We ran r²SCAN on In$_8$Mg$_2$Sn (C2/m) and found that its spectral width of the indefinite-permittivity range is 0.00 eV and its interband ε$_2$ averaged over 800–2500 nm is 83.
When RhBrCl2 (C2/m) is calculated with HSE, the calculated direct band gap is 2.80 eV and the calculated band gap with SOC is 2.68 eV.
We ran r²SCAN on Co$_4$VZr (F$\bar{4}$3m) and found that its Curie temperature T$_C$ is 572 K, its magnetic ordering temperature in the mean-field approximation is 911 K, its Θ$_{CW}$ is 693 K and its spin-wave bandwidth is 568 meV.
When Ni$_2$Pt$_2$W (C2/m) is calculated with r²SCAN, the V/N is 13.4 Å³ per atom.
We ran r²SCAN+rVV10 on AlCaRbS$_3$ (Cmcm) and found that its m*$_{DOS}$ (electrons) is 0.66 m₀, its electron effective density of states (Nc) at 300 K is 1.4e+19 cm^-3, its energy separation between the two lowest conduction bands is 0.07 eV, its hole effective mass m$_h$* is 1.2 m₀, its effective hole mass for density of states calculations is 3.2 m₀ and its valence-band effective DOS at 300 K is 1.4e+20 cm^-3.
When AuNb$_5$Ru$_6$ (Immm) is calculated with r²SCAN, the L* value is 82, the colour parameter a* is -1, the CIE 1976 b* coordinate is 1 and the CIE 1976 a,b chroma is 1.
When CePN3 (Cmcm) is calculated with r²SCAN, the mean Bader effective charge Q$_B$ of Ce is 2.24 e, the mean Bader effective charge Q$_B$ of P is 3.60 e and the mean Bader effective charge Q$_B$ of N is -1.95 e.
We ran r²SCAN on Au$_4$KSn$_2$ (I$\bar{4}$c2) and found that its maximum ρλ over the transport axes is 23.9 ×10⁻¹⁶ Ω m².
We ran r²SCAN on Au$_6$Ba$_2$Sn$_3$ (P$\bar{6}$2m) and found that its optical reflectivity R at 450 nm is 47 %, its optical reflectivity R at 550 nm is 44 %, its optical reflectivity R at 633 nm is 56 % and its optical reflectivity R at 650 nm is 56 %.
When Fe$_8$Hf$_3$Ta (R3m) is calculated with r²SCAN, the V/N is 14.2 Å³ per atom.
When ordered Zr$_{0.5}$Ti$_{1.5}$Ru (P4/mmm) is calculated with r²SCAN, the interband ε$_2$ averaged over 800–2500 nm is 40.
When VCrPt6 (P-6m2) is calculated with r²SCAN, the V/N is 14.8 Å³ per atom.